Computed values

transition-state theory on r2SCAN+rVV10 predicts that the reaction Ru(dmpd)* + H2 → RuH* + Hdmpd on methylated amorphous SiO2 (a model of SiOCH), with 2.8 Si-CH3 and 1.4 OH per nm², carrying the product of O-H* + Ru(dmpd)2 → O-Ru(dmpd)* + Hdmpd (A = 1.45 nm², P = 10 Pa) (remark: not checked against measurements; a spin crossing wasn't calculated; one patch of a glass that a learned potential made; the precursor's own reaction is doubtful; the slab may have a lower form) has a Arrhenius activation energy of the reaction from the adsorbed state (250 °C) of 0.25 eV, a log10 of the prefactor of the reaction from the adsorbed state in s⁻¹ (250 °C) of 12.5, a log10 of the rate constant of the reaction from the adsorbed state in s⁻¹ (250 °C) of 10.2, a log10 of the reverse rate constant in s⁻¹ (250 °C) of 12.1 and a log10 of the forward rate per site in s⁻¹, ignoring the reverse reaction (250 °C) of 4.2.

transition-state theory on optB88-vdW//r2SCAN+rVV10 predicts that the reaction Hf(MeCp)2Me2 → Hf(MeCp)Me2* + MeCp* (Hf(MeCp)2Me2 = dimethylbis(methylcyclopentadienyl)hafnium) at a full inhibitor layer of butanethiol (bound by BuSH → C4H9S* + ½ H2; 6.1 per nm²), less one molecule per cell, on bare W(110) (1.48 nm² cell, gas at 10 Pa) (remark: not checked against measurements; from a constrained structure, not a true saddle; the inhibitors move aside, over an unknown barrier; the reference layer relaxed to a lower form; with estimated vibrations) has a log10 of the rate constant of the reaction from the adsorbed state in s⁻¹ (250 °C) of -51.7.

rev-vdW-DF2//r2SCAN+rVV10 gives the reaction Ru(EtCp)2 → C14H17Ru* + H* (by C-H scission; Ru(EtCp)2 = bis(ethylcyclopentadienyl)ruthenium) at a full inhibitor layer of (dimethylamino)trimethylsilane (bound by SiMe3(NMe2) → SiC5H14N* + ½ H2; 2.0 per nm²), less one molecule per cell, on bare Cu(100) surface (cell footprint 1.01 nm²) (remark: not checked against measurements) a transition-state energy (relative to the separated reactants) of 0.38 eV, a shift of the transition-state energy by the inhibitor (inhibited less uninhibited surface, each at its best site) of 0.09 eV and a reaction energy (from the separated reactants to the adsorbed products) of -0.27 eV.

transition-state theory on rev-vdW-DF2//r2SCAN+rVV10 gives the reaction Ru(tmm)(CO)3 → Ru(tmm)(CO)2* + CO* (Ru(tmm)(CO)3 = tricarbonyl(trimethylenemethane)ruthenium) at a full inhibitor layer of FC6H4NH2 (bound by FC6H4NH2 → C6H5NF* + ½ H2; 2.5 per nm²), less one molecule per cell, on bare Ru(0001) (1.57 nm² cell, gas at 10 Pa) (remark: not checked against measurements; from a constrained structure, not a true saddle; the top may be a constrained point on the way into the layer; with estimated vibrations) a Arrhenius activation energy of the reaction from the adsorbed state (250 °C) of 0.32 eV, a log10 of the rate constant of the reaction from the adsorbed state in s⁻¹ (250 °C) of 10.4, a log10 of the reverse rate constant in s⁻¹ (250 °C) of -15.0 and a log10 of the reaction probability per collision (250 °C) of -5.5.

ωB97M-V//r2SCAN+rVV10 gives MoO2Cl2 adsorbed on a-HfO2 surface covered with fluorine at 6.7 atoms/nm² (cell footprint 1.19 nm²) (remark: not checked against measurements; includes a rearrangement of the surface; one patch of a glass that a learned potential made; the slab has a lower form) a molecular adsorption energy (negative if bound) of -1.37 eV.

r2SCAN+rVV10 gives the reaction Ru(EtCp)(NC4H4) → C11H12NRu* + H* (by C-H scission, with the H going to the surface's N; Ru(EtCp)(NC4H4) = (ethylcyclopentadienyl)(pyrrolyl)ruthenium) on pristine TiN(100) (cell footprint 1.16 nm²) (remark: crowded by its periodic images) a H-N distance at the transition state (a bond that the reaction forms) of 1.26 Å, a C-H distance at the transition state (a bond that the reaction breaks) of 1.47 Å and a lower bound on the transition state's imaginary frequency of 1185 cm-1.

RPBE//r2SCAN+rVV10 gives Mo(CO)6 adsorbed on bare Co(0001) surface (cell footprint 0.84 nm²) (remark: not checked against measurements; a lower, reacted state exists) a molecular adsorption energy (negative if bound) of 0.14 eV.

transition-state theory on HSE06-D3(BJ)//r2SCAN+rVV10 gives the reaction O-[C3H9Si]* + AlMe2(OiPr) → O-AlMe(OiPr)* + [C3H9Si]Me (AlMe2(OiPr) = isopropoxodimethylaluminium) at a full inhibitor layer of (dimethylamino)trimethylsilane (bound by SiMe3(NMe2) + H* → SiC3H9* + C2H7N; 2.7 per nm²) on amorphous Al2O3 surface bearing 7.2 OH groups per nm² (A = 1.11 nm², P = 10 Pa) (remark: not checked against measurements; one patch of a glass that a learned potential made; the slab has a lower form; with estimated vibrations) a log10 of the net rate per site in s⁻¹, ignoring competing reactions (150 °C) of -7.2, a log10 of the net rate per site in s⁻¹, ignoring competing reactions (250 °C) of -6.7 and a log10 of the net rate per site in s⁻¹, ignoring competing reactions (350 °C) of -6.3.

optB88-vdW//r2SCAN+rVV10 predicts that the reaction Si-H* + MoOCl4 → Si-MoOCl3* + HCl on Si(110), with one H on each top Si atom (1.25 nm² cell) (remark: r2SCAN+rVV10 missed its lab check on barriers; a lower path may exist; a spin crossing wasn't calculated; an electron probably moves on adsorption; its electronic state is in doubt) has an activation barrier (from the adsorbed state) of 1.50 eV.

r2SCAN+rVV10 predicts that the reaction [C2H3O2]* + Ru(tmm)(CO)3 → [C2H3O2]Ru(tmm)(CO)2* + CO (Ru(tmm)(CO)3 = tricarbonyl(trimethylenemethane)ruthenium) at a full inhibitor layer of acetic acid (bound by AcOH → C2H3O2* + ½ H2; 7.2 per nm²) on bare Pt(111) (1.67 nm² cell) (remark: not checked against measurements) has a reaction energy (from the separated reactants to the adsorbed products) of 1.14 eV and a reaction energy (from the separated reactants to the separated products) of 1.15 eV.